Calculated properties

[HSE06+SOC] In0.8125Al0.1875Sb/In0.875Al0.0625Ga0.0625Sb on InSb(001): conduction band lineup (second layer measured from the first layer) = -0.162 eV, valence band lineup (first layer measured from the second layer) = -0.049 eV, calculated Eg(first layer) = 0.309 eV, calculated Eg(second layer) = 0.097 eV